Calculated properties

HfTaSi2 in R-3m; GGA-PBEsol; DOS near E_F (about ±0.2 eV) 0.539 states/eV per atom; average Fermi velocity 4.730 10⁵ m/s
TiSi, (001) film, about 10 Å thick, with Pt for the outermost Si; GGA-PBE; magnetization M 0.10 μ_B/atom
Cs2NF, (100)-cut slab, about 7 Å thick (on the ordered crystal's own axes), with K for the outermost Cs; GGA-PBEsol; average nearest-neighbor distance 2.297 Å; thickness d from the bottommost to the topmost atom 5.220 Å; substituent–host nearest-neighbor distance in the film 2.545 Å
ordered SnS0.5Se1.5 in P3m1, N dopant on a S site, 1 in 4; PBE+D3(BJ) (remark: doubtful); energy of substitution 3.17 eV
TaNb3O8 in Cmmm, N substituting for O (site 2 of 3), 1 in 16; SevenNet-0 (machine-learned potential); energy of substitution 2.22 eV
PbTiO3 in P-1, Sb dopant on a Pb site, 1 in 8; GGA-PBEsol (remark: doubtful: it includes the strain energy of another functional's geometry); energy of substitution 1.28 eV
(11-20) hexagonal WN surface in P-6m2, 10.0 Å film; r²SCAN (remark: doubtful: it includes the strain energy of another functional's geometry); specific surface energy 1.90 J/m^2
PtPd3Ni2Si3 in Amm2; GGA-PBE; DOS near E_F (about ±0.4 eV) 0.232 states/eV per atom